Calculated properties

compound & symmetry & system & method & remark & result \\
\hline
bare NiSi(010), in the setting Pnma, whose b is the shortest axis & - & surface Si atom (bonded to 4 Ni and Si, and to C of the adsorbate; 0.1 Å above the adsorbate-free surface's top heavy atom) beside intact adsorbed EtCOOH, coverage 0.89 per nm² & r2SCAN on r2SCAN+rVV10 geometries & the thin slab distorts; the surface is metastable, as it has a lower form; at best metastable, as a reacted form is lower; a bond of the surface opens & Bader charge on Si in the ground state 0.89 e; net Bader charge of the core-ionized silicon atom, core-hole charge included -0.08 e \\
dried amorphous SiO2, with strained, exposed Si and 1.4 free OH per nm² & - & surface Si atom (bonded to 4 O, and to O of the adsorbate; 1.5 Å below the adsorbate-free surface's top heavy atom) beside intact adsorbed tBuCOOH, coverage 0.69 per nm² & r2SCAN on r2SCAN+rVV10 geometries & one small patch, and a learned potential made the glass; the surface is metastable, as it has a lower form; at best metastable, as a reacted form is lower & Bader charge on Si in the ground state 3.23 e; net Bader charge of the core-ionized silicon atom, core-hole charge included 3.34 e \\
pristine p(2×2)-reconstructed Si(100) with buckled dimers & - & surface Si atom (bonded to 3 Si, and to P of the adsorbate; 0.5 Å below the adsorbate-free surface's top heavy atom) beside intact adsorbed PCl3, areal coverage of 0.85 per square nanometer & r2SCAN on r2SCAN+rVV10 geometries & at best metastable, as a reacted form is lower & Bader charge on Si in the ground state 0.03 e; net Bader charge of the core-ionized silicon atom, core-hole charge included -0.83 e \\
4H-SiC(0001), with one H on each top Si atom & - & surface Si atom (bonded to 3 C, and to O of the adsorbate; level with the adsorbate-free surface's top heavy atom; one of 2 alike) beside reacted O3 (split into OH (with H from the slab, on Si) and HO2 (with H from the slab, on Si)), coverage 1.02 per nm² & r2SCAN on r2SCAN+rVV10 geometries & other products may be lower & Bader charge on Si in the ground state 2.89 e; net Bader charge of the core-ionized silicon atom, core-hole charge included 2.14 e; difference between the highest and lowest initial-state Si 2p3/2 shifts of like atoms 0.28 eV \\
tungsten carbide & No. 187 & migration of the Si interstitial & r2SCAN & - & Q_B(Si, TS) from Bader charge analysis 1.02 e; μ(Si) at the transition state 0.0 μB; V_rel (saddle point) 13.5 Å³; d_min(Si-C) at the TS 1.95 Å; d_min(Si-W) at the TS 2.23 Å \\
β-silicon nitride & No. 176 & B at the Si position neighboring C at the N position, charge state +2, at the N site with 3 Si neighbors at 1.73 Å & r2SCAN & - & QTAIM charge of a single Si atom 2.8 Å away from the defect centre 2.95 e; average net Bader charge of 2 nitrogen atoms at a distance of 3.2 Å from the defect centre -2.30 e; QTAIM charge of a single Si atom 3.3 Å away from the defect centre 3.08 e; average net Bader charge of 2 silicon atoms at a distance of 3.5 Å from the defect centre 3.07 e; QTAIM charge of a single Si atom 3.6 Å away from the defect centre 3.05 e; QTAIM charge of a single Si atom 3.7 Å away from the defect centre 3.08 e \\
CoSi2(111) (bare, Si-Co-Si termination) & - & surface Si atom (bonded to 3 Co and 3 Si, and to Cl of the adsorbate; 0.1 Å below the adsorbate-free surface's top heavy atom) beside reacted SiMe2Cl2 (split into C2H6ClSi (on Co) and Cl (on Co and Si)), areal coverage of 0.91 per square nanometer & r2SCAN on r2SCAN+rVV10 geometries & other products may be lower & Bader charge on Si in the ground state 0.93 e; net Bader charge of the core-ionized silicon atom, core-hole charge included -0.01 e \\
bare, unpassivated (110) NiAl & - & Si atom (in C2H6ClSi; bonded to 2 C and Cl, and to Ni of the surface) of reacted SiMe2Cl2 (split into C2H6ClSi (on Al and Ni) and Cl (on Al and Ni)), areal coverage of 1.08 per square nanometer & r2SCAN on r2SCAN+rVV10 geometries & other products may be lower & Bader charge on Si in the ground state 2.06 e; net Bader charge of the core-ionized silicon atom, core-hole charge included 1.10 e; Bader electrons gained by the adsorbate upon core-hole creation (overestimates the charge transfer) 1.03 \\
bare C54-TiSi2(001) & - & surface Si atom (bonded to Ti, and to 2 O of the adsorbate; 0.7 Å above the adsorbate-free surface's top heavy atom) beside reacted RuO4 (split into O3Ru (on Si and Ti) and O (on Si and Ti)), coverage 0.64 per nm² & r2SCAN on r2SCAN+rVV10 geometries & the thin slab distorts; the surface is metastable, as it has a lower form; other products may be lower & Bader charge on Si in the ground state 1.21 e; net Bader charge of the core-ionized silicon atom, core-hole charge included 0.96 e \\
IGZO & No. 10 & Si at the Ga position neighboring the Ga vacancy, Ga and Zn ordered in rows, charge -2, atom: Si with 4 O at 1.60 to 1.68 Å, part of the defect & r2SCAN & - & ground-state Bader charge of Si 3.20 e \\
indium(III) nitride & No. 186 & Si replacing N at the I_1 fault, (0001) plane,, q = -1 & r2SCAN & - & Q_Bader(Si), site nearest the fault plane -0.58 e; distance between silicon and its closest atom, for Si on the site nearest the fault plane 2.43 Å; Bader charge of Si far from the fault -0.60 e; shortest bond length of Si in the bulk-like region away from the fault 2.427 Å \\
bare Ir(111) & - & Si atom (bonded to 2 F, and to 2 Ir of the surface) of intact adsorbed SiF2, coverage 0.98 per nm² & r2SCAN on r2SCAN+rVV10 geometries & - & Bader charge on Si in the ground state 2.49 e; net Bader charge of the core-ionized silicon atom, core-hole charge included 1.67 e; Bader electrons gained by the adsorbate upon core-hole creation (overestimates the charge transfer) 1.66 \\
Si0.5Ge0.5(100)-(2×1), with one Cl on each dimer atom & - & surface Si atom (bonded to Cl, 2 Si and Ge; 2.1 Å below the surface's top heavy atom) & r2SCAN on r2SCAN+rVV10 geometries & one random arrangement of the alloy & Bader charge on Si in the ground state 0.81 e; net Bader charge of the core-ionized silicon atom, core-hole charge included -0.29 e \\
bare, unpassivated (110) RuAl & - & Si atom (in BrSi; bonded to Br, and to 2 Ru of the surface) of reacted SiBr4 (split into BrSi (on Ru), 2 × Br (on Al and Ru) and Br (on Ru)), areal coverage of 1.00 per square nanometer & r2SCAN on r2SCAN+rVV10 geometries & other products may be lower & Bader charge on Si in the ground state 1.08 e; net Bader charge of the core-ionized silicon atom, core-hole charge included 0.01 e; Bader electrons gained by the adsorbate upon core-hole creation (overestimates the charge transfer) 1.74 \\
Ru(0001)-(2×2) with 0.25 ML of O in hcp sites & - & Si atom (bonded to 2 N and 2 C) of intact adsorbed SiMe2(NMe2)2, areal coverage of 0.99 per square nanometer & r2SCAN on r2SCAN+rVV10 geometries & the hole is probably overscreened in this small cell & net Bader charge of the core-ionized silicon atom, core-hole charge included 2.47 e; Bader electrons gained by the adsorbate upon core-hole creation (overestimates the charge transfer) 0.43 \\